First-principles data

A surface Hf atom (bonded to 6 O, and to N of the adsorbate; 3.2 Å below the adsorbate-free surface's top heavy atom) beside intact adsorbed imidazole on amorphous HfO$_2$ with a surface OH density of 6.7 nm⁻² (surface coverage 0.84 nm⁻²) was studied in PBEsol ΔSCF on r2SCAN+rVV10 geometries (remark: its lab check passed, but had no case like this; one small patch, and a learned potential made the glass; its calibration, in a metal, may not carry over; less sure for a transition metal in a compound), where its Hf 4f7/2 core ionization energy (relative to the vacuum level of the surface with no adsorbate, calibrated using one experimental peak) equals 20.41 eV.

A Hf atom (in C6H19HfInN3O2; bonded to O and 3 N) of the adsorbed product of the step In-O-H* + Hf(NMe2)4 → In-O-Hf(NMe2)3* + HNMe2 (earlier: InMe3 binds at O-H and loses Me as CH4, then H2O replaces the grafted group's Me with OH, releasing CH4 (twice)) on α-cristobalite SiO2(101) with 4.9 single silanols per nm² (coverage 0.61 per nm²) was studied in PBEsol ΔSCF on r2SCAN+rVV10 geometries (remark: its lab check passed, but had no case like this; its calibration, in a metal, may not carry over; the product may have lower forms; less sure for a transition metal in a compound), where its Hf 4f7/2 core ionization energy (relative to the vacuum level of the surface with no adsorbate, calibrated using one experimental peak) equals 21.15 eV.